| Crystal | Space group | System | Theory | Remark | Result |
|---|---|---|---|---|---|
| ML MoS₂ | - | one impact of a neutral 25 eV Cl atom, 0 K slab, normal-incidence trajectory whose line lies 1.44 Å and 1.89 Å from two S atoms at the top, taken at the projectile's force maximum | r2SCAN | not checked against measurements; one trajectory, not a mean | E_pot − E_pot(slab at rest, projectile at ∞) 9.84 eV |
| ordered Hf₀.₅Zr₀.₅O₂ | Pc | V(O)–Sc(Hf) complex, O site, 2 Hf + 2 Zr neighbours at a mean 2.19 Å, net moment 1 μB at charge -2 and 0 μB at charge -3, metastable form at charge -3 | HSE06 + one-dimensional multiphonon theory | the pair isn't bound at some charges; such values missed their lab check badly, and real capture can be far faster | direct multiphonon electron capture cross-section at 300 K, charge state -2 3.7e-20 cm²; direct multiphonon electron capture cross-section at 150 K, charge state -2 4.6e-22 cm²; direct multiphonon electron capture cross-section at 450 K, charge state -2 3.2e-19 cm²; direct multiphonon rate coefficient for electron capture at T = 300 K into the defect with initial charge q = -2 3.2e-13 cm³/s; E_a of the electron capture cross section around 300 K, defect initially in charge state -2 0.15 eV |
| vitreous TiSi₂O₆ | - | one Ar atom, solute at rest in its lowest-energy site in one amorphous cell, centred 3.23 Å from the nearest atom of the solute-free host, minimum solute–host separation r(Ar–O) = 3.25 Å | r²SCAN+rVV10 | a learned potential made the glass | Bader topological charge of Ar 0.00 e; maximum displacement magnitude among the glass matrix atoms 0.02 Å; energy cost of deforming the glass 0.00 eV |
| silicon | - | Rhᵢ defect, charge +1, spin 1, about Td symmetry, nucleus: Si with 4 Si at 2.36 to 2.40 Å and 1 Rh at 2.75 Å, 2.75 Å from the atom with the most spin, mean of 6 alike | DD-PBE0 on HSE06 geometries | rough, as it's sensitive to the k-mesh; the isotropic part lacks core polarization | Fermi-contact hyperfine coupling a for silicon-29 -2.52 MHz; anisotropic HF interaction constant b for ²⁹Si (defined by A∥ = a + 2b) -2.42 MHz |
| a-In-Zn-O (cation ratio In:Zn = 2:1) | - | O atom (bonded to 3 In and 1 Zn; 3.06 Å from the defect) at interstitial H (charge -1; as H on metal; nearest metals In at 1.8 Å, In at 1.9 Å, Zn at 2.9 Å, In at 3.0 Å and In at 3.2 Å) | LAK on r²SCAN geometries | such values missed their lab check; a learned potential made the glass; usually not the lowest form at this charge; the sign means little, as η is near 1 | ¹⁷O C_Q 1.34 MHz |
| H interstitial in amorphous Sn-Zn-O (Sn:Zn = 1:2) | - | net charge +1, hydroxide with Zn–O = 2.07 and 2.27 Å, Sn–O = 2.17 Å, shortest noncovalent H···O distance 1.96 Å | r2SCAN | a learned potential made the glass; this method's wavenumbers just missed their lab check | harmonic O-H stretching frequency 3443 cm⁻¹; O–H distance 0.982 Å; net charge on H by Bader partitioning 0.61 e |
| α-quartz silicon dioxide | P3₂21 | S(O)–C(Si) complex, charge -1, spin 1/2, about C1 symmetry, nucleus: S with 1 Si at 1.97 Å, part of the defect, 3.05 Å from the atom with the most spin | r²SCAN on HSE06 geometries | a lower, rearranged state exists; the isotropic part lacks core polarization | isotropic hyperfine parameter a for ³³S 8.70 MHz; anisotropic ³³S hyperfine parameter b (A∥ = a + 2b) 0.54 MHz |
| one Ti adatom on strained Cu(100) (ε_xx = ε_yy = +3%) | - | - | transition-state theory on RPBE with r²SCAN+rVV10's prefactor | not checked against measurements; the prefactor is assumed, and may be tenfold off | atomic exchange rate per path, adatom with surface atom, at 25 °C 1.7e+07 s⁻¹; atomic exchange rate per path, adatom with surface atom, at 100 °C 2e+08 s⁻¹; atomic exchange rate per path, adatom with surface atom, at 250 °C 3.2e+09 s⁻¹; atomic exchange rate per path, adatom with surface atom, at 400 °C 1.5e+10 s⁻¹ |
| gallium(III) phosphide | - | V(Ga) defect, spin-polarized, total moment 1 μB at charge state -2 and 0 μB at charge state -3 | HSE06 | from an extrapolated curve; such barriers missed their lab check, and real ones can be far lower | classical electron capture barrier at charge -2 from the configuration coordinate diagram 0.55 eV; classical hole capture barrier at charge -3 from the configuration coordinate diagram 1.50 eV |
| surface of amorphous HfO₂, initially bare, where 7.5 O per nm² are each replaced by 2 Cl | - | recoil ejection of HfCl3 from the surface, outward normal recoil of the entire HfCl₃ group, E = 4.456 eV (3 Hf-Cl bonds to the substrate, Hf depth 1.39 Å from the topmost atom), 1.19 nm² lateral cell, 0 K, 1 trajectory, ejected fragment = kicked atoms + ligands carried along − any that split off | r²SCAN molecular dynamics | a learned potential made the glass | normal kinetic energy of the departing fragment at 32.04 fs 4.04 eV; normal kinetic energy of the departing fragment at 62.04 fs 3.45 eV; normal kinetic energy of the departing fragment at 95.04 fs 2.95 eV; normal kinetic energy of the departing fragment at 134.04 fs 2.43 eV; normal kinetic energy of the departing fragment at 173.04 fs 2.06 eV; normal kinetic energy of the departing fragment at 218.04 fs 1.68 eV |
| bare C54-TiSi2(001) | - | surface Ti atom (bonded to 8 Si, and to Cl and W of the adsorbate; level with the adsorbate-free surface's top heavy atom; one of 2 alike) beside reacted WCl6 (split into Cl3W (on Si and Ti) and 3 × Cl (on Ti)), coverage 0.64 per nm² | RPBE ΔSCF on r²SCAN+rVV10 geometries | its lab check passed, but had no case like this; the thin slab distorts; the surface is metastable, as it has a lower form; its calibration, in a metal, may not carry over; other products may be lower | Ti 2p3/2 core-level binding energy (CLBE, Fermi-level reference, aligned to one measured peak) 453.97 eV |
| a-In-Ga-O (cation ratio In:Ga = 1:2) | - | Ga atom (bonded to 4 O; 3.96 Å from the defect) at an O vacancy (charge +2; the missing O was bonded to 3 Ga; nearest metals Ga at 1.9 Å, Ga at 2.1 Å, Ga at 2.4 Å, Ga at 3.1 Å and In at 3.3 Å) | HSE06 on r²SCAN geometries | such values missed their lab check; a learned potential made the glass | gallium-71 quadrupolar coupling C_Q -15.9 MHz |
| (011̄2) InF₃ surface | - | ligand transfer F* + BCl3 → Cl* + BFCl2, which hands Cl to a top In atom (originally bonded to 6 F), cell area 1.17 nm² | HSE06-D3(BJ)//r²SCAN+rVV10 | not checked against measurements | lowest bound-state energy found, referenced to the separated reactants -2.22 eV; ΔE_rxn from the most strongly bound state found to the separated products 1.24 eV |
| amorphous In-Ga-Zn oxide (In:Ga:Zn = 1:4:1) | - | O atom (bonded to 1 In and 3 Ga; 3.20 Å from the defect) at interstitial H (charge -1; as a hydroxyl; nearest metals Ga at 2.4 Å, Ga at 2.7 Å, In at 2.8 Å, In at 3.0 Å and Ga at 3.1 Å) | r2SCAN | such values missed their lab check; a learned potential made the glass; metals trap two of the electrons, and in HSE06 such forms are almost never as stable as charge +1 | ¹⁷O C_Q 2.65 MHz; quadrupolar asymmetry parameter η_Q 0.48 |
| iridium | Fm3̄m | substitutional Ga (Ir site) at the 1/2⟨110⟩ dislocation of 60° character, b = 1/2⟨110⟩, line direction ⟨110⟩, slip plane (111), defect spacing of 8.1 Å along the line | PBEsol | - | distance of the lowest-energy site from the dislocation core centre 3.6 Å |
| SiCl₄ adsorbate on delta-Ni₂Si(100) indexed with b < a < c, Ni termination, precovered with Si at 13.4 nm⁻² | - | A = 1.05 nm² | RPBE//rev-vdW-DF2 | the same calculation in rev-vdW-DF2 missed its lab check on clean surfaces; it binds differently on the clean surface | ΔE_ads relative to the clean surface (positive = weaker adsorption) 0.17 eV |
| clean GaN(101̄0) | - | O atom (in O4Ru; bonded to Ru) of reacted RuO4 (split into O3Ru (on Ga and N) and O (on Ga)), adsorbate coverage of 1.01 per nm² | r²SCAN on r²SCAN+rVV10 geometries | other products may be lower | ground-state Bader charge of O -0.54 e |
| the reaction H2* → 2 H* on Si-terminated CoSi2(111) precovered with 9.9 Cl per nm² | - | 1.12 nm² cell | rev-vdW-DF2 | this method missed its lab check on clean surfaces' barriers; the layer has a lower arrangement that the search missed; the barrier may be too high, as the path starts above the reactants' lowest state; the surface itself rearranges; counts from the reactant's rearranged layer; the top may be too high, as its layer is in a higher form than the reactant's; may include a further rebuilding of the surface; DFT didn't follow the whole path; the clean surface's value is doubtful | transition-state energy relative to that on the clean surface, both referenced to the gas phase 0.97 eV |
| ZnSe:Br (F-43m, N_Br = 6.9×10²⁰ cm⁻³, 3.12% of Se sites) | - | periodic dopants in charge state q = 0, undoped lattice parameters from r2SCAN, w/o SOC | HSE06 on r²SCAN geometries | this method missed its lab check | band-filling shift of the absorption edge for as many electrons in the rigid bands of the dopant-free host 1.325 eV; optical mass for the same number of electrons added to the frozen bands of the undoped host 0.370 m₀; unscreened plasma energy of the undoped host in the rigid-band approximation at the same electron concentration 1.60 eV |
| aqueous-phase [TiO(C₂H₅NO₂)₂(H₂O)₃]2+ | - | distorted octahedral, singlet, ligand bound by 2 carboxyl O, protonated at amine N ×2; ligand, in any protonation state: glycinate | ωB97M-V/SMD//B3LYP-D4 with no outer waters | - | highest occupied MO energy -10.832 eV; LUMO energy (may be a diffuse state) 0.126 eV; continuum solvation energy -931.5 kJ mol⁻¹; dipole moment relative to the centre of mass 23.94 D |
| reaction Ru(CH2CHCH2)2(cod)* → Ru(CH2CHCH2)(cod)* + CH2CHCH2* on Ru(0001) precovered with 10.1 H per nm² | - | 1.59 nm² cell, cod: 1,5-cyclooctadiene | harmonic transition-state theory on r²SCAN+rVV10//rev-vdW-DF2 | the same calculation in rev-vdW-DF2 missed its lab check on clean surfaces' barriers; the search may have missed a lower arrangement of the layer; may be too fast, as any rise to the separated fragments isn't counted | decadic logarithm of the forward rate coefficient in s⁻¹ at 200 °C 6.6; decadic logarithm of the forward rate coefficient in s⁻¹ at 300 °C 7.7; decadic logarithm of the forward rate coefficient in s⁻¹ at 400 °C 8.5 |
| nickel monoaluminide | Pm3̄m | [100] tensile test under a steady hydrostatic tensile preload of 2 GPa, otherwise free to deform, stress and strain zeroed after preloading | r2SCAN | - | ε_trans (⊥ load, ⊥ [010]) at ε_axial = +15% -5.5 %; ε_trans (⊥ load, ⊥ [010]) at ε_axial = +17.5% -6.3 %; ε_trans (⊥ load, ⊥ [010]) at ε_axial = +20% -7.1 %; ε_trans (⊥ load, ⊥ [010]) at ε_axial = +22.5% -7.8 %; ε_trans (⊥ load, ⊥ [010]) at ε_axial = +25% -8.5 %; ε_trans (⊥ load, ⊥ [010]) at ε_axial = +27.5% -9.0 % |
| monoclinic gallium(III) oxide | - | Pd(Ga) defect, charge -1, spin 1, on the Ga site with 6 O at a mean 2.00 Å, about Cs symmetry, nucleus: Ga with 4 O at 1.79 to 1.87 Å, 3.4 Å from the atom with the most spin, mean of 2 alike | HSE06 | the isotropic part lacks core polarization | isotropic hyperfine parameter a(⁶⁹Ga) 9.47 MHz; anisotropic part (A∥ − a_iso)/2 of the ⁶⁹Ga hyperfine interaction 1.01 MHz |
| Hf₀.₅Zr₀.₅O₂ in the polar orthorhombic Pca2_1 structure with Se substituted on 6.25% of the anion sites | - | relaxed lattice parameters and positions (zero stress), one Hf₁₆Zr₁₆O₆₀Se₄ SQS, no configurational averaging | LDA | not checked against measurements | ⟨ε_∞⟩ 6.11 |
| gaseous SnI3 | - | name: tin triiodide | binary-encounter-Bethe (BEB) theory on G0W0 levels//ωB97X-D3(BJ) | this method missed its lab check | maximum total electron-impact ionization cross section 21.2 Å² |
| amorphous In-Zn oxide (In:Zn = 1:5) | - | O atom (bonded to 2 In and 2 Zn at 1.91 to 2.28 Å), defect-free, quenched sample 5 | LAK on r²SCAN geometries | such values missed their lab check; a learned potential made the glass | ¹⁷O C_Q -1.53 MHz |
| rock-salt ZrN | Fm-3m | Sn migration by the vacancy mechanism, path: the lowest for long-range travel, on Zr's site, paired with a vacancy of Zr | PBEsol | not checked against measurements | migration energy 4.08 eV |
| Mo((CH₃)₃CN)2(N(CH₃)₂)2* → Mo((CH₃)₃CN)(N(CH₃)₂)2* + (CH₃)₃CN* on Mo(321) at an B precoverage of 16.2 nm⁻² | - | A = 1.67 nm² | optB88-vdW//rev-vdW-DF2 | the same calculation in rev-vdW-DF2 missed its lab check on clean surfaces' barriers; the barrier may be far too high, as the path may not begin at the reactant's lowest pose; the surface itself rearranges; only an estimate, as no saddle converged | E_TS relative to the gas-phase reactant -3.57 eV |
| O vacancy in the near-interface region of SiO₂ on polar-face Al₀.₂₅Ga₀.₇₅N | - | 1.1 Å into the amorphous SiO2 from interface 2, the N face, (000-1), of Al0.25Ga0.75N against SiO2, total charge 0, reaction: Si-Si + H2O → Si-OH + H-Si | r2SCAN | one path at one site in one model; the bonds that change differ from those named; an end point may not be fully relaxed; more than one step, with one saddle converged; not checked against measurements | E_TS relative to neutral site + H₂O(g) 1.32 eV |
| substrate-free cubic CeO₂ film (Fm-3m fluorite phase, (111) orientation, 5 cation layers) | - | 51 Å² surface cell with 2 O chemisorbed on each side of the slab in a peroxide configuration | one-shot HSE06 on r²SCAN+rVV10 orbitals and geometries | not checked against measurements; one-shot gaps come out too wide in this compound; the k-mesh can miss a band edge | depth of the bulk conduction band minimum below the mean vacuum level of the two faces 3.57 eV |
| a-In-Ga-O (cation ratio In:Ga = 2:1) | - | O atom (bonded to 3 In and 1 Ga; 2.60 Å from the defect) at an O vacancy holding two H (charge +2; as one H on metal and a hydroxyl; the missing O was bonded to 2 In and 2 Ga; nearest metals Ga at 1.9 Å, In at 2.2 Å, In at 2.3 Å, Ga at 3.3 Å and Ga at 3.5 Å) | LAK on r²SCAN geometries | such values missed their lab check; a learned potential made the glass | ¹⁷O C_Q -2.63 MHz |
| N diffusion along the coincidence-site-lattice interface between Mo(110) and Ru(0001) | - | near-coincidence match 15:16, rotated through 24.7°, Ru layer strained in plane by 3% and 0.9% | r2SCAN | this method missed its lab check; an idealized interface | activation energy for migration of interstitial N along [1̄11] 1.32 eV; activation energy for migration of interstitial N along [11̄2] 1.32 eV |